Task: estimate the DFT-r2SCAN result for Hf4Hg4C3 (R-3m).
Answer: volume per atom 17.0 Å^3/atom